| Compound | System | Theory | Remark | Stable charge state at the VBM of Al0.25Ga0.75N [e] | Stable charge q at the Al0.25Ga0.75N conduction-band edge Fermi level position [e] |
|---|---|---|---|---|---|
| vacant O site near the boundary between Al2O3 and Al0.25Ga0.75N(0001) | Al0.25Ga0.75N(000-1)/a-Al2O3, N face, interface 2, 2.9 Å into a-Al2O3, site coordinated by 3 Al | TASK | one site in one model; shallow levels aren't counted; includes a wider rearrangement of the stack; a lower structure may be missing | 2 | 0.00 |